Simulation summary

| Compound | System | Functional | Remark | Result |
|---|---|---|---|---|
| amorphous In-Zn oxide (In:Zn = 1:3) | Zn atom (bonded to 3 O and 1 H; to 4 O without the defect; 1.91 Å from the defect) at an O vacancy holding two H (charge +2; as one H on metal and a hydroxyl; the missing O was bonded to 4 Zn; nearest metals Zn at 1.9 Å, Zn at 1.9 Å, Zn at 2.1 Å, Zn at 3.2 Å and Zn at 3.4 Å) | r2SCAN | such values missed their lab check; a learned potential made the glass | electric quadrupole interaction constant C_Q(⁶⁷Zn) 26.5 MHz; quadrupolar asymmetry 0.23 |
| amorphous Ga-Zn-O with Ga:Zn = 1:1 | Zn atom (bonded to 4 O; 3.41 Å from the defect) at an O vacancy (charge +2; the missing O was bonded to 2 Ga and 1 Zn; nearest metals Ga at 1.6 Å, Ga at 2.0 Å, Zn at 2.0 Å, Zn at 3.0 Å and Zn at 3.4 Å) | r2SCAN | such values missed their lab check; a learned potential made the glass; includes a lasting rearrangement of the glass | electric quadrupole interaction constant C_Q(⁶⁷Zn) -13.0 MHz; quadrupolar asymmetry 0.80 |
| amorphous Ga-Zn-O with Ga:Zn = 1:2 | Zn atom (bonded to 3 O and 1 H; to 4 O without the defect; 1.68 Å from the defect) at interstitial H (charge -1; as H on metal; nearest metals Ga at 1.7 Å, Zn at 1.7 Å, Ga at 2.6 Å, Zn at 2.9 Å and Zn at 3.3 Å) | HSE06 on r2SCAN geometries | such values missed their lab check; a learned potential made the glass; usually not the lowest form at this charge | electric quadrupole interaction constant C_Q(⁶⁷Zn) -19.3 MHz |
| amorphous Ga-Zn-O with Ga:Zn = 1:5 | Zn atom (bonded to 4 O; 3.51 Å from the defect) at interstitial H (charge -1; as a hydroxyl; nearest metals Zn at 2.3 Å, Zn at 2.3 Å, Ga at 2.4 Å, Zn at 2.4 Å and Zn at 2.6 Å) | LAK on r2SCAN geometries | such values missed their lab check; a learned potential made the glass; it may ionize in a larger cell; metals trap two of the electrons, and in HSE06 such forms are almost never as stable as charge +1 | electric quadrupole interaction constant C_Q(⁶⁷Zn) 16.4 MHz |
| amorphous In-Ga-Zn-O (In:Ga:Zn = 1:1:4) | Zn atom (with a share of the trapped electrons; neighbours O at 2.02, 2.04 and 2.08 Å; nearest metal Ga at 2.56 Å; 1.73 Å from the defect) at an O vacancy (charge 0; the missing O was bonded to 1 Ga and 2 Zn; nearest metals Ga at 1.5 Å, Zn at 1.7 Å, Zn at 2.2 Å, Zn at 3.1 Å and Zn at 3.2 Å) | r2SCAN | such values missed their lab check; a learned potential made the glass | electric quadrupole interaction constant C_Q(⁶⁷Zn) 12.2 MHz; quadrupolar asymmetry 0.51 |
| amorphous In-Zn-O with In:Zn = 2:1 | Zn atom (bonded to 4 O; 3.88 Å from the defect) at interstitial H (charge -1; as H on metal; nearest metals In at 1.9 Å, In at 2.0 Å, In at 2.2 Å, In at 3.0 Å and Zn at 3.3 Å) | HSE06 on r2SCAN geometries | such values missed their lab check; a learned potential made the glass; usually not the lowest form at this charge; includes a lasting rearrangement of the glass | electric quadrupole interaction constant C_Q(⁶⁷Zn) 32.7 MHz |
| amorphous In-Zn-O with In:Zn = 1:2 | Zn atom (bonded to 5 O; to 4 O without the defect; 2.40 Å from the defect) at interstitial H (charge -1; as a hydroxyl; nearest metals Zn at 2.4 Å, Zn at 2.4 Å, Zn at 2.4 Å, Zn at 2.4 Å and In at 2.5 Å) | LAK on r2SCAN geometries | such values missed their lab check; a learned potential made the glass; it may ionize in a larger cell; metals trap two of the electrons, and in HSE06 such forms are almost never as stable as charge +1 | electric quadrupole interaction constant C_Q(⁶⁷Zn) 17.1 MHz |
| amorphous In-Ga-Zn oxide (In:Ga:Zn = 2:1:3) | Zn atom (bonded to 4 O at 1.90 to 2.05 Å), defect-free, quenched sample 7 | r2SCAN | such values missed their lab check; a learned potential made the glass | electric quadrupole interaction constant C_Q(⁶⁷Zn) -18.7 MHz; quadrupolar asymmetry 0.55 |
| amorphous In-Ga-Zn-O (In:Ga:Zn = 1:3:6) | Zn atom (bonded to 4 O; 3.47 Å from the defect) at an O vacancy holding one H (charge +1; as H on metal; the missing O was bonded to 1 Ga and 3 Zn; nearest metals Zn at 1.7 Å, Zn at 2.1 Å, Ga at 2.7 Å, Zn at 2.7 Å and Ga at 3.5 Å) | HSE06 on r2SCAN geometries | such values missed their lab check; a learned potential made the glass | electric quadrupole interaction constant C_Q(⁶⁷Zn) 18.8 MHz |
| amorphous In-Zn oxide (In:Zn = 1:5) | Zn atom (bonded to 5 O; 3.39 Å from the defect) at interstitial H (charge -1; as H on metal; nearest metals Zn at 1.7 Å, Zn at 1.7 Å, Zn at 2.9 Å, Zn at 3.1 Å and Zn at 3.2 Å) | LAK on r2SCAN geometries | such values missed their lab check; a learned potential made the glass; usually not the lowest form at this charge | electric quadrupole interaction constant C_Q(⁶⁷Zn) 25.0 MHz |
| amorphous In-Ga-Zn oxide (In:Ga:Zn = 1:4:1) | Zn atom (bonded to 4 O; 3.60 Å from the defect) at an O vacancy holding one H (charge -1; as H on metal; the missing O was bonded to 1 In, 1 Ga and 1 Zn; nearest metals Ga at 1.5 Å, In at 1.8 Å, Zn at 2.3 Å, In at 3.4 Å and Ga at 3.6 Å) | HSE06 on r2SCAN geometries | such values missed their lab check; a learned potential made the glass; metals trap two of the electrons, and in HSE06 such forms are almost never as stable as charge +1 | electric quadrupole interaction constant C_Q(⁶⁷Zn) -27.5 MHz |
| amorphous Ga-Zn-O with Ga:Zn = 2:1 | Zn atom (bonded to 4 O; 3.58 Å from the defect) at interstitial H (charge -1; as H on metal; nearest metals Ga at 1.7 Å, Ga at 1.8 Å, Zn at 2.7 Å, Zn at 3.0 Å and Ga at 3.1 Å) | r2SCAN | such values missed their lab check; a learned potential made the glass; usually not the lowest form at this charge | electric quadrupole interaction constant C_Q(⁶⁷Zn) 13.2 MHz; quadrupolar asymmetry 0.41 |